Simulation summary

| Compound | Space group | System | Theory | Total energy per atom referenced to zero strain [meV/atom] | Direction-averaged in-plane stress σip (positive for tension) [GPa] |
|---|---|---|---|---|---|
| ordered Ge1.5Si1.5N4 | Imm2 | +3% biaxial strain in the (001) plane | PET-OMat-S+D3(BJ) (machine-learned potential) | 24.02 | 13.11 |
| Cs2TlBiBr6 | Fm-3m | -2.25% biaxial strain in the (001) plane | PBE | 5.647 | -0.942 |